Calculated properties

1. ScPbIO6 (P312, trigonal): LDA R(589 nm) 17.27 %, RI at 589 nm 2.420, extinction coefficient k at 589 nm 0.075, RI at 193 nm 2.202, extinction coefficient k at 193 nm 1.264
2. La2Ni4CuSi3 (P-4m2, tetragonal), (110)-plane biaxial strain: -0.5%: r²SCAN R(589 nm) 53.33 %, RI at 589 nm 2.575, extinction coefficient k at 589 nm 3.047, RI at 193 nm 1.613, extinction coefficient k at 193 nm 1.938
3. WAu5 (P-62m), +1.2% biaxial strain in the (0001) plane: PBEsol R(589 nm) 49.61 %, RI at 589 nm 3.696, extinction coefficient k at 589 nm 2.700, RI at 193 nm 1.210, extinction coefficient k at 193 nm 2.009
4. MgMnCu4Al2 (P4/mmm): PBEsol (remark: not the ground state) R(589 nm) 57.73 %, RI at 589 nm 2.414, extinction coefficient k at 589 nm 3.345, RI at 193 nm 0.993, extinction coefficient k at 193 nm 2.014
5. La2FeIn (P4/mmm, tetragonal): r²SCAN (remark: doubtful: it relaxed to a cell whose proportions differ from the given one's by over 8%) R(589 nm) 58.52 %, RI at 589 nm 3.268, extinction coefficient k at 589 nm 3.646, RI at 193 nm 0.896, extinction coefficient k at 193 nm 1.973
6. Nb (Im-3m), +1.6% biaxial strain in the (110) plane, other dimensions held: r²SCAN R(589 nm) 52.07 %, extinction coefficient k at 589 nm 3.007, RI at 193 nm 0.722, extinction coefficient k at 193 nm 2.763; vs experiment: unstrained Nb (Im-3m): refractive index 2.26 (at 472 nm, bulk sample)
7. NbPt (Pm-3m, cubic): GAM R(589 nm) 49.74 %, RI at 589 nm 1.421, extinction coefficient k at 589 nm 2.334, RI at 193 nm 1.188, extinction coefficient k at 193 nm 2.286
8. Mo2Al3 (I4/mmm, tetragonal), at 4.5 GPa: PBEsol R(589 nm) 56.28 %, RI at 589 nm 3.074, extinction coefficient k at 589 nm 3.396, RI at 193 nm 1.972, extinction coefficient k at 193 nm 2.981
9. ordered Ag2Te0.5Se2.5 (I4/m, tetragonal): PBEsol R(589 nm) 63.39 %, RI at 589 nm 2.521, extinction coefficient k at 589 nm 3.892, RI at 193 nm 1.091, extinction coefficient k at 193 nm 1.606
10. Hf4AlC2As (P-6m2, hexagonal), at the lattice parameters of Hf4SnC2As: SCAN R(589 nm) 45.73 %, RI at 589 nm 3.114, extinction coefficient k at 589 nm 2.455, RI at 193 nm 2.002, extinction coefficient k at 193 nm 1.981
11. Ti2Co3Ni2Al3 (P4mm): PBEsol (remark: doubtful: the run may have ended in a false, metastable or unconverged electronic or spin state) R(589 nm) 50.30 %, RI at 589 nm 3.126, extinction coefficient k at 589 nm 2.852
12. C49 ZrSi2, under uniaxial strain of +2.25% in the [100] direction, other dimensions fixed: r²SCAN R(589 nm) 53.08 %, RI at 589 nm 4.308, extinction coefficient k at 589 nm 2.924, RI at 193 nm 1.625, extinction coefficient k at 193 nm 2.974; vs experiment: unstrained ZrSi2 (Cmcm): refractive index 3.544